First-principles data

r²SCAN gives SrPbCdO2ICl (space group Cm) a formation energy of -1.80 eV per atom. EAM (force field) predicts that CuAl4 (space group R-3m) has an elastic constant C44 of 29.69 GPa, a Poisson's ratio (Hill average) of 0.336, a longitudinal speed of sound in a polycrystal of 5.960 km/s, a transverse speed of sound in a polycrystal of 2.961 km/s and an elastic Debye temperature of 394.7 K.